Calculated properties

crystal	case	functional	remark	²⁹Si isotropic hf coupling (Axx + Ayy + Azz)/3 [MHz]	anisotropic ²⁹Si hyperfine constant b (A∥ = a + 2b) [MHz]
4H-SiC	pair made of a Si antisite on the C site and a native C interstitial (Si_C–C_i), 4H polytype, charge +1, spin 1/2, on the quasi-cubic site of C, about Cs symmetry, nucleus: Si with 1 C at 1.90 Å and 4 Si at 2.18 to 2.33 Å, part of the defect, 1.9 Å from the atom with the most spin	r2SCAN on HSE06 geometries	this charge is never the stable one; the isotropic part lacks core polarization	23.9	-2.56
Si	pair made of B on a lattice site and Se on a lattice site (BSi–SeSi), charge 0, spin 1/2, about Cs symmetry, nucleus: Si with 4 Si at 2.36 Å, 8.07 Å from the atom with the most spin, mean of 2 alike	PBEsol on HSE06 geometries	probably depends on the cell's size; the isotropic part lacks core polarization	-14.3	-0.32